First-principles data

[r2SCAN] IrBiP (#14), (001) slab, 8.8 Å thick film: workfunction = 4.59 eV
[PBEsol] La₂Ru₂Ga₂C, slab cut parallel to the (100) plane, thickness ≈ 13 Å, indices referred to the ordered cell: workfunction = 3.74 eV
[LDA] CaSn₂ (#166), (112̄0) slab, 6.6 Å thick film: workfunction = 3.59 eV
[PBEsol] Nb₈Pd, slab cut parallel to the (001) plane, thickness ≈ 14 Å, indexed as {110} in the underlying cubic cell: workfunction = 4.65 eV
[r2SCAN] HfAuAg (#129), (100) slab, 5.1 Å thick film: workfunction = 3.91 eV
[r2SCAN] CaLaSe2 (I41/amd), (001) surface, 14.8 Å film: workfunction = 2.18 eV
[HSE06] MgHfZn2 (Fm-3m), (110) surface, 6.9 Å film: workfunction = 4.51 eV
[LDA] YGaGe (#156), (112̄0) slab, 10.3 Å thick film (remark: doubtful: the cell's symmetry or starting geometry may have kept it from a lower structure): workfunction = 4.27 eV